Computed values

Within rev-vdW-DF2//r2SCAN+rVV10, the reaction O-SiMe(OMe)2* + O3 → O-Si(OMe)2(OOOMe)* (oxidant's insertion; following O-H* + SiMe(OMe)3 → O-SiMe(OMe)2* + MeOH; the grafted Si is bonded to one O of the surface) on hydroxylated α-cristobalite SiO2(101) with 4.9 single silanols per nm² (slab model with a 1.63 nm² lateral cell) (remark: not checked against measurements) is found to have an adsorption energy before reaction (negative if bound) of -0.25 eV.